Formula, Space group, Functional, Result
SrCu2Si2, I4/mmm, isotropic Eliashberg theory in r2SCAN, isotropic Migdal–Eliashberg critical temperature 0.0 K
triclinic ZnSn₂Cl₆, P1, r²SCAN, modulus of elasticity in shear 5 GPa; E 12 GPa
Zn3SiAs2Se2, P-4m2, r²SCAN, incompressibility 71 GPa
Sr3LaBi3, C2, perturbation theory (r2SCAN), high-frequency dielectric constant ε_∞ used in the AMSET calculation 12.6